DFT results

r²SCAN+rVV10 predicts that Al$_{2}$MgS$_{4}$ [P4$_{1}$22] (non-spin-polarized) has a formation energy of -1.4 eV/atom. r2SCAN predicts that ScSrO$_{2}$ [R-3m] has a net spin moment of 0.0 μB/atom. r2SCAN gives CuNi$_{2}$Fe [P4/mmm] a modulus of rigidity (G) of 80 GPa and a Young's modulus of 210 GPa. r²SCAN+rVV10 predicts that Ac$_{2}$O$_{2}$Se [P6$_{3}$/mmc] has a modulus of rigidity (G) of 45 GPa and a Young's modulus of 117 GPa. r²SCAN+rVV10 predicts that Cu$_{2}$PdSb$_{2}$ [P6$_{3}$/mmc] has a volumetric mass density of 8.65 g cm⁻³, a decomposition energy ΔE$_{d}$ (compound minus competing phases) of 197 meV/atom, an E$_{coh}$ of 3.68 eV/atom and a N(E$_{F}$) of 0.35 per eV per atom. r2SCAN predicts that the (101) surface of MnVY$_{2}$C$_{3}$ [C2/m] has a specific surface energy of 1.6 J/m^2. r2SCAN gives Sr$_{10}$Ba$_{5}$Na$_{2}$Si$_{32}$ [P1] a net spin moment of 0.0 μB/atom. r²SCAN+rVV10 gives ErYO$_{6}$Se [P-1] a formation energy of -2.6 eV/atom. r2SCAN gives NiTaAs [Pnma] a modulus of rigidity (G) of 75 GPa and a Young's modulus of 200 GPa. r2SCAN gives KNa2Sc2TiSe6 [P31m] a bulk modulus K of 47 GPa. HSE06 predicts that LuMgN$_{5}$O$_{15}$ [P1] has a computed band-gap energy of 5.7 eV. r2SCAN predicts that Os$_{3}$Zr$_{8}$HfB$_{12}$ [Pmmm] has a net spin moment of 0.0 μB/atom.